{"compound": "La3LuO6", "space_group": "P3m1", "method": "GGA-PBEsol", "calculated minimum direct band gap [eV]": 3.901}
{"compound": "ordered Si0.4375Ge0.5625", "space_group": "P3m1", "method": "r²SCAN", "calculated minimum direct band gap [eV]": 0.578}
{"compound": "strontium monoxide (SrO)", "space_group": "P6_3/mmc", "system": "lattice parameters set to BaO values", "method": "HSE", "calculated minimum direct band gap [eV]": 3.400, "experimental value": "unstrained SrO (NaCl structure, Fm-3m): smallest direct gap = 5.79 eV (2 K, at X)"}
{"compound": "PbSnTeSe", "space_group": "P2_1/m", "method": "HISS+SOC", "calculated minimum direct band gap [eV]": 0.627}
{"compound": "BaSrSn2N4", "space_group": "I-4", "system": "+1% uniaxial strain along [110], other dimensions held", "method": "r²SCAN", "calculated minimum direct band gap [eV]": 1.630}
{"compound": "CaSnSi2O7", "space_group": "C2", "method": "HSE", "calculated minimum direct band gap [eV]": 5.514}
{"compound": "InAl3P2Sb2", "space_group": "Cm", "system": "+1% biaxial strain in the (001) plane", "method": "r²SCAN+SOC", "calculated minimum direct band gap [eV]": 1.374}
{"compound": "In3AlP3Sb", "space_group": "Pmm2", "system": "+2% biaxial strain in the (100) plane", "method": "r²SCAN", "calculated minimum direct band gap [eV]": 0.592}
{"compound": "ordered BeCd0.25Zn0.75S2", "space_group": "P3m1", "method": "PBEsol0", "calculated minimum direct band gap [eV]": 3.875}
{"compound": "2H-chromium disulfide", "system": "+1.8% shear, axes [11-20] and [0001]", "method": "HSE06+D3", "calculated minimum direct band gap [eV]": 1.425, "E_strained − E_unstrained [meV atom⁻¹]": 0.069, "shearing stress (τ) [GPa]": 0.079}
{"compound": "Al7P3AsSb3", "space_group": "R3m", "method": "GGA-PBEsol", "calculated minimum direct band gap [eV]": 0.418}
{"compound": "Ga4AsSb3", "space_group": "Pmm2", "method": "ωB97X", "calculated minimum direct band gap [eV]": 4.604, "experimental value": "GaAs0.25Sb0.75 (alloy, F-43m): band gap = 0.68 eV (polycrystal, 300 K, optical)"}
{"compound": "AlB5Sb5As", "space_group": "Pm", "method": "MGGAC", "calculated minimum direct band gap [eV]": 0.989}
{"compound": "SiGe", "space_group": "R-3m", "method": "B1WC", "calculated minimum direct band gap [eV]": 1.293}
{"compound": "NaScS2", "space_group": "R3m", "method": "M06-SX", "calculated minimum direct band gap [eV]": 4.119}
{"compound": "PbPdPt2O6", "space_group": "Cmmm", "method": "HSE", "remark": "doubtful", "calculated minimum direct band gap [eV]": 0.544}
{"compound": "CdMg5S4Te2", "space_group": "P3m1", "method": "r²SCAN", "calculated minimum direct band gap [eV]": 1.598}
{"compound": "CsH2N", "space_group": "Cm", "method": "DFT-LDA", "calculated minimum direct band gap [eV]": 1.658}
{"compound": "Lu2BiAsO8", "space_group": "C2", "system": "ε_biax = -2.4% in the (001) plane", "method": "HSE12", "calculated minimum direct band gap [eV]": 3.793}
{"compound": "Bi2In2S5O", "space_group": "P1", "system": "ε_biax = -2.25% in the (010) plane", "method": "DD-PBE0", "calculated minimum direct band gap [eV]": 2.277}
{"compound": "CoAsO4", "space_group": "C2/m", "method": "GW (G0W0 from r²SCAN)", "calculated minimum direct band gap [eV]": 3.199}
{"compound": "diamond cubic Si", "space_group": "Fd-3m", "method": "HISS", "calculated minimum direct band gap [eV]": 3.706, "experimental value": "smallest direct gap = 3.4 eV (298 K, at Γ)"}
{"compound": "hafnium(IV) silicate (HfSiO4)", "space_group": "P6_3mc", "method": "DD-RSH-CAM", "calculated minimum direct band gap [eV]": 9.441}
{"compound": "famatinite Cu3SbS4", "space_group": "I-42m", "system": "-1% uniaxial strain along [100]", "method": "HSE", "remark": "doubtful", "calculated minimum direct band gap [eV]": 0.798, "experimental value": "unstrained Cu3SbS4 (famatinite, I-42m): band gap = 0.74 eV (298 K)"}